DFT results

Within HSE06 on r2SCAN geometries, an In atom (bonded to 6 O at 2.08 to 2.55 Å) in amorphous InGaZnO4 of low density (5.53 g/cm³) (defect-free, quenched sample 8) (remark: such values missed their lab check, which had only other elements; a learned potential made the glass) is found to have a quadrupole coupling C_Q of ¹¹⁵In of -201 MHz.